Simulation summary

The reaction [C6H5O3P]H* + Hf(NMe2)4 → [C6H5O3P]Hf(NMe2)3* + HNMe2 (Hf(NMe2)4 = tetrakis(dimethylamido)hafnium) at a full inhibitor layer of phenylphosphonic acid (bound by PhPO3H2 + OH* → PC6H5O3* + H* + H2O; 3.3 per nm²) on a-HfO2 with a surface OH coverage of 6.7 per nm² (A = 1.19 nm² per cell) was studied in ωB97M-V//r2SCAN+rVV10 (remark: not checked against measurements; one patch of a glass that a learned potential made), where its reaction energy (from the separated reactants to the adsorbed products) equals -1.09 eV.